First-principles data

According to r2SCAN meta-GGA, Zr substituting for La in AuLaS2 [Pbcm] (1 in 8) has a substitution energy of 3.19 eV.
According to HSE06 hybrid DFT, N substituting for P in Na2PSe3 [Cmce] (1 in 4) (remark: doubtful: it includes the strain energy of another functional's geometry) has a substitution energy of 3.47 eV.
According to HSE06 hybrid DFT, F substituting for O (site 2 of 3) in Ba2Ir3O8 [C2/m] (1 in 16) has a substitution energy of -1.17 eV.
At the r2SCAN+SOC level, Hf substituting for Y in YPdZn4 [F-43m] (1 in 4) (remark: doubtful: the cells may differ in a second way, such as a distortion that only some of them made, so their differences needn't come from the stated change) shows a substitution energy of 1.01 eV.
According to rVV10, Nb substituting for Ta (site 3 of 4) in MoSe10Ta4 [Cm] (1 in 12) has a substitution energy of -0.21 eV.
At the MACE-MPA-0 (machine-learned potential) level, In substituting for Ga in CGaHf2 [P6_3/mmc] (1 in 8) shows a substitution energy of 0.35 eV.
At the MACE-MPA-0 (machine-learned potential) level, Al substituting for In in TiAl3-type Pd3In [I4/mmm] (1 in 8) shows a substitution energy of -0.54 eV.
According to MACE-MPA-0 (machine-learned potential), As substituting for Pb (5-fold site) in Cs3NaPb4 [P21/m] (1 in 16) has a substitution energy of 0.02 eV.
At the PET-OMat-S (machine-learned potential) level, Cu substituting for Ni (next to 3 Co, 2 Fe and 7 Ni) in Co7FeNi4 [Cm] (1 in 12) shows a substitution energy of 0.36 eV.
At the r2SCAN meta-GGA level, Ag substituting for In (site 1 of 3) in In8PdY2 [P4/mmm] (1 in 24) (remark: doubtful) shows a substitution energy of 0.25 eV.
At the HSE06 hybrid DFT level, Ag substituting for Au (next to 1 Au, 4 Bi, 4 Cu and 1 Sn) in Au2Cu2SnBi [I4mm] (1 in 10) shows a substitution energy of 0.35 eV.
At the r2SCAN meta-GGA level, In substituting for Sn in Cu2ZnSnS4 (copper zinc tin sulfide) [P-42c] (1 in 4) shows a substitution energy of -0.51 eV.
At the GAM level, Au substituting for Ni (site 2 of 3) in Y2Ni4Ge3Si [P-4m2] (1 in 16) (remark: doubtful: it includes the strain energy of another functional's geometry) shows a substitution energy of 0.74 eV.
At the r2SCAN meta-GGA level, Se substituting for Te in S3TeZn4 [Amm2] (1 in 4) shows a substitution energy of -1.01 eV.
According to DFT-LDA, Fe substituting for Mn in L21 MnRu2Sb (1 in 8) has a substitution energy of 0.31 eV.
According to BEEF-vdW, Bi substituting for Pt in PtTe4Ti [P-3m1] (1 in 4) has a substitution energy of 1.82 eV.
At the HSE06 hybrid DFT level, P substituting for Sb in Sb2TaZr5 [C2/c] (1 in 8) shows a substitution energy of -0.28 eV.
At the MACE-MPA-0 (machine-learned potential) level, Zn substituting for Cu in Mg4La2PtCu [Amm2] (1 in 4) shows a substitution energy of -0.04 eV.
According to DFT (PBEsol), Hg substituting for Cu in AgCu2PS4 [I-42m] (1 in 8) has a substitution energy of 1.86 eV.
According to BEEF-vdW, S substituting for I in BaH4I2O2 [C2/c] (1 in 8) (remark: doubtful: it includes the strain energy of another functional's geometry) has a substitution energy of 2.19 eV.
According to mBEEF, Pb substituting for In (site 1 of 3) in GaIn5Sb6 [Pmm2] (1 in 20) (remark: doubtful: it includes the strain energy of another functional's geometry) has a substitution energy of 0.72 eV.
According to HSE06 hybrid DFT, Sb substituting for Te in Cu2Se2SiTe2Zn [C2] (1 in 12) (remark: doubtful: it includes the strain energy of another functional's geometry) has a substitution energy of 1.48 eV.
At the r2SCAN meta-GGA level, In substituting for Cd (site 3 of 3) in CdHgTe2 [P3m1] (1 in 9) (remark: doubtful) shows a substitution energy of 0.60 eV.
At the rVV10 level, Li substituting for Sn in Sb2SnTe4 [R-3m] (1 in 4) shows a substitution energy of -0.76 eV.
At the r2SCAN meta-GGA level, Al substituting for Ga in LaRh2GaGe [I4mm] (1 in 5) shows a substitution energy of -0.12 eV.
According to MACE-MPA-0 (machine-learned potential), Pd substituting for Ir in PuIr3B2 [P6/mmm] (1 in 18) has a substitution energy of 0.62 eV.
At the PET-MAD-S 1.6 (machine-learned potential) level, Sb substituting for In in chalcopyrite copper indium diselenide [I-42d] (1 in 8) shows a substitution energy of 2.11 eV.
According to PET-OMat-S (machine-learned potential), Hg substituting for In (site 1 of 2) in In3Pd12Pt [P4/mmm] (1 in 6) has a substitution energy of 1.36 eV.
According to LDA+SOC, Zn substituting for Al (next to 4 N) in Al3AsN2 [P6_3mc] (1 in 24) has a substitution energy of 0.73 eV.
According to r2SCAN meta-GGA, Zn substituting for Ir in A15 IrNb3 (1 in 8) has a substitution energy of 1.91 eV.
At the PET-OMat-S (machine-learned potential) level, Ni substituting for Cu in Cu4PdYb [F-43m] (1 in 16) shows a substitution energy of -0.18 eV.
At the MACE-MPA-0 (machine-learned potential) level, Si substituting for As (site 2 of 6) in AlAs6In6Sb [Cm] (1 in 18) shows a substitution energy of 1.24 eV.